Q: What does r2SCAN give for the (10-10) face of rhombohedral CoNi3 (R-3m, No. 166) (t_film = 6.4 Å)?
A: The magnetic moment is 1.05 μ_B/atom.

Q: What does PBEsol+SOC give for the (001) face of tetragonal PrAsO4 (I41/a, No. 88) (t_film = 5.7 Å)?
A: The magnetic moment is 0.33 μ_B/atom.

Q: What does PBEsol give for a (0001)-oriented film of Ba2NiF6 (film thickness ~9 Å, plane indexed on the ordered lattice, Pb replacing the outermost Ba atoms)?
A: The magnetic moment is 0.22 μ_B/atom.

Q: What does r2SCAN+rVV10 give for the (11-20) face of rhombohedral CsCrSe2 (R-3m, No. 166) (t_film = 9.6 Å)?
A: The magnetic moment is 0.75 μ_B/atom.